Computed values

InCrSbF6 in P1
functional: r2SCAN+U+rVV10 shifted to the HSE06 gap
photon energy hν at the 1 per micron onset of direct absorption: 3.65 eV
theoretical absorption threshold measured from the band-gap energy: 0.31 eV
photon energy hν at the 10 per micron onset of direct absorption: 4.00 eV
direct contribution to the absorption coefficient at 589 nm: 0.00 per μm
maximum theoretical PV efficiency for a 0.5-micrometer-thick absorber (direct absorption only): 0.6 %

(C6H10N2)Cl2 in P-1
functional: r2SCAN+rVV10 shifted to the HSE06 gap
photon energy hν at the 1 per micron onset of direct absorption: 5.25 eV
theoretical absorption threshold measured from the band-gap energy: 0.26 eV
photon energy hν at the 10 per micron onset of direct absorption: 5.34 eV
direct contribution to the absorption coefficient at 589 nm: 0.00 per μm
maximum theoretical PV efficiency for a 0.5-micrometer-thick absorber (direct absorption only): 0.0 %

Na2PbPa2O7 in Imm2
functional: r2SCAN shifted to the HSE06 gap+SOC
photon energy hν at the 1 per micron onset of direct absorption: 4.70 eV
theoretical absorption threshold measured from the band-gap energy: 0.53 eV
photon energy hν at the 10 per micron onset of direct absorption: 5.18 eV
direct contribution to the absorption coefficient at 589 nm: 0.00 per μm
maximum theoretical PV efficiency for a 0.5-micrometer-thick absorber (direct absorption only): 0.0 %

Cs2PbI4 in C2/m
functional: r2SCAN+rVV10 shifted to the HSE06 gap
photon energy hν at the 1 per micron onset of direct absorption: 3.34 eV
theoretical absorption threshold measured from the band-gap energy: 0.19 eV
photon energy hν at the 10 per micron onset of direct absorption: 4.01 eV
direct contribution to the absorption coefficient at 589 nm: 0.00 per μm
maximum theoretical PV efficiency for a 0.5-micrometer-thick absorber (direct absorption only): 1.8 %

RbCrW2O8 in P-3m1
functional: r2SCAN+U shifted to the HSE06 gap
photon energy hν at the 1 per micron onset of direct absorption: 4.90 eV
theoretical absorption threshold measured from the band-gap energy: 0.22 eV
photon energy hν at the 10 per micron onset of direct absorption: 5.53 eV
direct contribution to the absorption coefficient at 589 nm: 0.00 per μm
maximum theoretical PV efficiency for a 0.5-micrometer-thick absorber (direct absorption only): 0.0 %

C4H12Cl3CuN2 in C2/c
functional: r2SCAN+rVV10 shifted to the HSE06 gap
photon energy hν at the 1 per micron onset of direct absorption: 4.87 eV
theoretical absorption threshold measured from the band-gap energy: 0.15 eV
photon energy hν at the 10 per micron onset of direct absorption: 6.58 eV
direct contribution to the absorption coefficient at 589 nm: 0.00 per μm
maximum theoretical PV efficiency for a 0.5-micrometer-thick absorber (direct absorption only): 0.0 %

TlCaIO6 in P-31c
functional: r2SCAN shifted to the HSE06 gap
photon energy hν at the 1 per micron onset of direct absorption: 3.85 eV
theoretical absorption threshold measured from the band-gap energy: 0.55 eV
photon energy hν at the 10 per micron onset of direct absorption: 4.71 eV
direct contribution to the absorption coefficient at 589 nm: 0.00 per μm
maximum theoretical PV efficiency for a 0.5-micrometer-thick absorber (direct absorption only): 0.5 %

K2MnI2Cl2 in C2/m
functional: r2SCAN+U+rVV10 shifted to the HSE06 gap
photon energy hν at the 1 per micron onset of direct absorption: 4.76 eV
theoretical absorption threshold measured from the band-gap energy: 0.24 eV
photon energy hν at the 10 per micron onset of direct absorption: 5.17 eV
direct contribution to the absorption coefficient at 589 nm: 0.00 per μm
maximum theoretical PV efficiency for a 0.5-micrometer-thick absorber (direct absorption only): 0.0 %

C17H13Cl2NO4 in P-1
functional: r2SCAN+rVV10 shifted to the HSE06 gap
photon energy hν at the 1 per micron onset of direct absorption: 3.46 eV
theoretical absorption threshold measured from the band-gap energy: 0.05 eV
photon energy hν at the 10 per micron onset of direct absorption: 3.49 eV
direct contribution to the absorption coefficient at 589 nm: 0.00 per μm
maximum theoretical PV efficiency for a 0.5-micrometer-thick absorber (direct absorption only): 0.9 %

Ba3FeRhO6 in R-3c
functional: r2SCAN+U shifted to the HSE06 gap
photon energy hν at the 1 per micron onset of direct absorption: 3.04 eV
theoretical absorption threshold measured from the band-gap energy: 0.04 eV
photon energy hν at the 10 per micron onset of direct absorption: 3.40 eV
direct contribution to the absorption coefficient at 589 nm: 0.00 per μm
maximum theoretical PV efficiency for a 0.5-micrometer-thick absorber (direct absorption only): 4.1 %

Na6MgO4 in P63mc
functional: r2SCAN shifted to the HSE06 gap
photon energy hν at the 1 per micron onset of direct absorption: 3.80 eV
theoretical absorption threshold measured from the band-gap energy: 0.04 eV
photon energy hν at the 10 per micron onset of direct absorption: 4.24 eV
direct contribution to the absorption coefficient at 589 nm: 0.00 per μm
maximum theoretical PV efficiency for a 0.5-micrometer-thick absorber (direct absorption only): 0.3 %

NaBaCeCl6 in P-31c
functional: r2SCAN+U shifted to the HSE06 gap
photon energy hν at the 1 per micron onset of direct absorption: 6.30 eV
theoretical absorption threshold measured from the band-gap energy: 1.46 eV
photon energy hν at the 10 per micron onset of direct absorption: 7.90 eV
direct contribution to the absorption coefficient at 589 nm: 0.00 per μm
maximum theoretical PV efficiency for a 0.5-micrometer-thick absorber (direct absorption only): 0.0 %

KMnPuBr6 in P-31c
functional: r2SCAN+U+rVV10 shifted to the HSE06 gap
photon energy hν at the 1 per micron onset of direct absorption: 5.24 eV
theoretical absorption threshold measured from the band-gap energy: 1.85 eV
photon energy hν at the 10 per micron onset of direct absorption: 5.57 eV
direct contribution to the absorption coefficient at 589 nm: 0.00 per μm
maximum theoretical PV efficiency for a 0.5-micrometer-thick absorber (direct absorption only): 0.3 %

KNaLaBiO5 in P4/nmm
functional: r2SCAN shifted to the HSE06 gap
photon energy hν at the 1 per micron onset of direct absorption: 2.93 eV
theoretical absorption threshold measured from the band-gap energy: 0.18 eV
photon energy hν at the 10 per micron onset of direct absorption: 3.58 eV
direct contribution to the absorption coefficient at 589 nm: 0.00 per μm
maximum theoretical PV efficiency for a 0.5-micrometer-thick absorber (direct absorption only): 5.1 %

beta-AgVO3 in C2/m
functional: r2SCAN shifted to the HSE06 gap
photon energy hν at the 1 per micron onset of direct absorption: 3.42 eV
theoretical absorption threshold measured from the band-gap energy: 0.10 eV
photon energy hν at the 10 per micron onset of direct absorption: 3.59 eV
direct contribution to the absorption coefficient at 589 nm: 0.00 per μm
maximum theoretical PV efficiency for a 0.5-micrometer-thick absorber (direct absorption only): 1.6 %

KH4Cl5 in I41/a
functional: r2SCAN shifted to the HSE06 gap
photon energy hν at the 1 per micron onset of direct absorption: 7.21 eV
theoretical absorption threshold measured from the band-gap energy: 0.24 eV
photon energy hν at the 10 per micron onset of direct absorption: 7.77 eV
direct contribution to the absorption coefficient at 589 nm: 0.00 per μm
maximum theoretical PV efficiency for a 0.5-micrometer-thick absorber (direct absorption only): 0.0 %

SrFe3O(PO4)3 in P21/m
functional: r2SCAN+U shifted to the HSE06 gap
photon energy hν at the 1 per micron onset of direct absorption: 3.64 eV
theoretical absorption threshold measured from the band-gap energy: 0.33 eV
photon energy hν at the 10 per micron onset of direct absorption: 3.94 eV
direct contribution to the absorption coefficient at 589 nm: 0.00 per μm
maximum theoretical PV efficiency for a 0.5-micrometer-thick absorber (direct absorption only): 0.8 %

LaC2AtO6 in C2/c
functional: r2SCAN shifted to the HSE06 gap
photon energy hν at the 1 per micron onset of direct absorption: 3.95 eV
theoretical absorption threshold measured from the band-gap energy: 0.06 eV
photon energy hν at the 10 per micron onset of direct absorption: 5.05 eV
direct contribution to the absorption coefficient at 589 nm: 0.00 per μm
maximum theoretical PV efficiency for a 0.5-micrometer-thick absorber (direct absorption only): 0.1 %

C8H6F3IO6S in P-1
functional: r2SCAN+rVV10 shifted to the HSE06 gap
photon energy hν at the 1 per micron onset of direct absorption: 4.35 eV
theoretical absorption threshold measured from the band-gap energy: 0.02 eV
photon energy hν at the 10 per micron onset of direct absorption: 4.45 eV
direct contribution to the absorption coefficient at 589 nm: 0.00 per μm
maximum theoretical PV efficiency for a 0.5-micrometer-thick absorber (direct absorption only): 0.0 %

Cs2Sb2B2O7 in P-3m1
functional: r2SCAN shifted to the HSE06 gap
photon energy hν at the 1 per micron onset of direct absorption: 4.43 eV
theoretical absorption threshold measured from the band-gap energy: 0.24 eV
photon energy hν at the 10 per micron onset of direct absorption: 4.52 eV
direct contribution to the absorption coefficient at 589 nm: 0.00 per μm
maximum theoretical PV efficiency for a 0.5-micrometer-thick absorber (direct absorption only): 0.0 %

CdGaAlSe3S in P1
functional: r2SCAN+rVV10 shifted to the HSE06 gap
photon energy hν at the 1 per micron onset of direct absorption: 3.09 eV
theoretical absorption threshold measured from the band-gap energy: 0.06 eV
photon energy hν at the 10 per micron onset of direct absorption: 3.91 eV
direct contribution to the absorption coefficient at 589 nm: 0.00 per μm
maximum theoretical PV efficiency for a 0.5-micrometer-thick absorber (direct absorption only): 3.6 %

BaGeN2 in Cmce
functional: r2SCAN shifted to the HSE06 gap
photon energy hν at the 1 per micron onset of direct absorption: 3.84 eV
theoretical absorption threshold measured from the band-gap energy: 0.43 eV
photon energy hν at the 10 per micron onset of direct absorption: 4.32 eV
direct contribution to the absorption coefficient at 589 nm: 0.00 per μm
maximum theoretical PV efficiency for a 0.5-micrometer-thick absorber (direct absorption only): 0.2 %

Sr2PbMnCl8 in P2/m
functional: r2SCAN+U+rVV10 shifted to the HSE06 gap
photon energy hν at the 1 per micron onset of direct absorption: 4.92 eV
theoretical absorption threshold measured from the band-gap energy: 0.11 eV
photon energy hν at the 10 per micron onset of direct absorption: 5.10 eV
direct contribution to the absorption coefficient at 589 nm: 0.00 per μm
maximum theoretical PV efficiency for a 0.5-micrometer-thick absorber (direct absorption only): 0.0 %

LiLa2AgO2S2 in P-4m2
functional: r2SCAN shifted to the HSE06 gap
photon energy hν at the 1 per micron onset of direct absorption: 3.38 eV
theoretical absorption threshold measured from the band-gap energy: 0.05 eV
photon energy hν at the 10 per micron onset of direct absorption: 3.88 eV
direct contribution to the absorption coefficient at 589 nm: 0.00 per μm
maximum theoretical PV efficiency for a 0.5-micrometer-thick absorber (direct absorption only): 1.8 %